DFT results

At the r²SCAN level, ZrWN2 in P-6, hexagonal (remark: doubtful) shows a formation energy of -1.17 eV/atom.
At the MACE-MPA-0 (machine-learned potential) level, α-AlPO4 shows a formation energy of -2.83 eV/atom. Experiment gives it a formation enthalpy of -1733.9 kJ/mol (berlinite, single crystal, 298 K).
At the GGA-PBE level, Nb2TiVSe8 in C2/m, monoclinic (remark: doubtful: it includes the strain energy of another functional's geometry) shows a formation energy of -0.72 eV/atom.
At the optB86b-vdW level, BiSbTe3 in R3m (remark: doubtful: it includes the strain energy of another functional's geometry) shows a formation energy of -0.17 eV/atom.